Computed values

r2SCAN+rVV10 run on C2/c LiTa3O8(010) on I4/mmm Cs2HgO2(001) finished: work of separation = 0.25 J/m², shortest distance across = 3.04 Å, interface dipole = 1.84 eV